Si6SnGe5 in P31m by DFT (PBEsol) → formation energy per atom 0.06 eV/atom
ZrNbO4 in P-4m2 by DFT (PBE) (remark: doubtful) → N(E) within ~0.4 eV of E_F 0.500 states/eV per atom